DFT results

| formula | symmetry | method | result |
|---|---|---|---|
| ordered CsTe0.5S1.5 | P2_1/c | r²SCAN+SOC | valence-band spin-splitting energy 0.00 meV; valence-band spin-splitting coefficient α 0.00 eV Å; conduction-band spin splitting 0.00 meV; linear spin-splitting coefficient of the conduction band 0.00 eV Å |
| double perovskite Ba2LuTaO6 | - | r²SCAN+SOC | valence-band spin-splitting energy 0.00 meV; valence-band spin-splitting coefficient α 0.00 eV Å; Δ_SO (conduction band) 0.29 eV; conduction-band spin splitting 0.00 meV; linear spin-splitting coefficient of the conduction band 0.00 eV Å |
| C5H6BrNO4S | P21/c | r²SCAN+SOC | valence-band spin-splitting energy 0.00 meV; valence-band spin-splitting coefficient α 0.00 eV Å; conduction-band spin splitting 0.00 meV; linear spin-splitting coefficient of the conduction band 0.00 eV Å |
| Tl2CN2 | P-1 | r²SCAN+SOC | valence-band spin-splitting energy 0.00 meV; valence-band spin-splitting coefficient α 0.00 eV Å; conduction-band spin splitting 0.00 meV; linear spin-splitting coefficient of the conduction band 0.00 eV Å |
| Cs2K4Be2O5 | C2/m | r²SCAN+SOC | valence-band spin-splitting energy 0.00 meV; valence-band spin-splitting coefficient α 0.00 eV Å; conduction-band spin splitting 0.00 meV; linear spin-splitting coefficient of the conduction band 0.00 eV Å |
| PtP2O6 | Pmna | r²SCAN+SOC | valence-band spin-splitting energy 0.00 meV; valence-band spin-splitting coefficient α 0.00 eV Å; conduction-band spin splitting 0.00 meV; linear spin-splitting coefficient of the conduction band 0.00 eV Å |
| calcium lead iodide Ca2PbI6 | R-3m | r²SCAN+SOC | valence-band spin-splitting energy 0.00 meV; valence-band spin-splitting coefficient α 0.00 eV Å; conduction-band spin splitting 0.00 meV; linear spin-splitting coefficient of the conduction band 0.00 eV Å |
| Rb2AcReN4 | Pmn21 | r²SCAN+SOC | valence-band spin-splitting energy 11 meV; valence-band spin-splitting coefficient α 0.16 eV Å; conduction-band spin splitting 0.00 meV; linear spin-splitting coefficient of the conduction band 0.05 eV Å |
| gallium niobium oxide GaNbO4 | I4_1md | r²SCAN+SOC | valence-band spin-splitting energy 0.00 meV; conduction-band spin splitting 0.00 meV; linear spin-splitting coefficient of the conduction band 0.08 eV Å |
| thallium strontium chloride TlSrCl3 | Cmcm | r²SCAN+SOC | valence-band spin-splitting energy 0.00 meV; valence-band spin-splitting coefficient α 0.00 eV Å; conduction-band spin splitting 0.00 meV; linear spin-splitting coefficient of the conduction band 0.00 eV Å |
| CsTlSO4 | Cmcm | r²SCAN+SOC | valence-band spin-splitting energy 0.00 meV; valence-band spin-splitting coefficient α 0.00 eV Å; conduction-band spin splitting 0.00 meV; linear spin-splitting coefficient of the conduction band 0.00 eV Å |
| tantalum osmium antimonide TaOsSb | F-43m | r²SCAN+SOC | valence-band spin-splitting energy 12 meV; valence-band spin-splitting coefficient α 0.24 eV Å; conduction-band spin splitting 0.00 meV; linear spin-splitting coefficient of the conduction band 0.08 eV Å |
| C4H16N2O10 | P-1 | r²SCAN+SOC | valence-band spin-splitting energy 0.00 meV; valence-band spin-splitting coefficient α 0.00 eV Å; conduction-band spin splitting 0.00 meV; linear spin-splitting coefficient of the conduction band 0.00 eV Å |
| cesium rubidium gold phosphide CsRbAu4P2 | I-4m2 | r²SCAN+SOC | valence-band spin-splitting energy 0.00 meV; conduction-band spin splitting 0.00 meV; linear spin-splitting coefficient of the conduction band 0.18 eV Å |
| SrGeSeO6 | P-31c | r²SCAN+SOC | valence-band spin-splitting energy 0.00 meV; valence-band spin-splitting coefficient α 0.00 eV Å; conduction-band spin splitting 0.00 meV; linear spin-splitting coefficient of the conduction band 0.00 eV Å |
| lithium mercury zinc fluoride Li2HgZnF6 | R3 | r²SCAN+SOC | valence-band spin-splitting energy 6 meV; valence-band spin-splitting coefficient α 0.09 eV Å; conduction-band spin splitting 0.00 meV |